| crystal | space group | method | calculated lowest direct bandgap [eV] |
|---|---|---|---|
| Ca2(O2)F2 | P-3m1, trigonal | HSE06 | 5.55 |
| barite-type BaMnO4 | - | HSE06 | 1.85 |